Computed values

[transition-state theory on ωB97M-V//PBE0-D3(BJ)] gas-phase reaction Ti(vinyl)(OMe)3 → TiH(OMe)3 + C2H2 (remark: not checked against measurements): log10 of the high-pressure rate constant in s⁻¹ (200 °C) = -9.5, log10 of the high-pressure rate constant in s⁻¹ (300 °C) = -5.5, log10 of the high-pressure rate constant in s⁻¹ (400 °C) = -2.6
[r2SCAN ΔSCF on HSE06 geometries] overlayer of HfO2 on (001)-oriented GaAs terminated by gallium atoms, Hf atom (bonded to 6 O at 1.96 to 2.17 Å; 5.3 Å into the amorphous HfO2 from the interface) in a stack (remark: atoms' shifts narrowly missed their lab check; one small model of the interface; the frozen core made Hf's shifts 21% too large in test molecules): core-level Hf 4f binding-energy shift (relative to the mean line inside the amorphous HfO2) = -0.42 eV
[ωB97M-V//PBE0-D3(BJ)] gas-phase reaction ZnMe(NEt2) → ZnHMe + EtN=CHMe (remark: not checked against measurements): reaction enthalpy at 298 K = 91.0 kJ/mol, Gibbs energy of reaction at 298 K and 1 bar = 44 kJ/mol, Gibbs energy of reaction at 500 K and 1 bar = 9 kJ/mol, Gibbs energy of reaction at 700 K and 1 bar = -26 kJ/mol
[r2SCAN+rVV10] SiOCH, modeled as methylated amorphous SiO2 with 2.8 Si-CH3 and 1.4 OH per nm², reaction hexyne → C6H10(CH3)* (in which the surface's Si-C bond parts, with what it took from the surface in brackets; hexyne = 3-hexyne), simulation cell cross-section 1.45 nm² (remark: one patch of a glass that a learned potential made; the slab may have a lower form): Bader charge of the reacting Si atom at the transition state = 3.24 e